Computed values

Within PBEsol ΔSCF on r2SCAN+rVV10 geometries, a B atom (bonded to 3 F, and to O of the surface) of intact adsorbed BF3 on monoclinic HfO2(001) after fluorination, with 7.6 F atoms/nm² in bridge sites (at a coverage of 0.95/nm²) (remark: its lab check passed, but had no case like this; one of several forms of this termination; the surface is metastable, as it has a lower form) is found to have a BE(B 1s) relative to E_vac of the surface prior to adsorption (single-line experimental calibration) of 200.05 eV.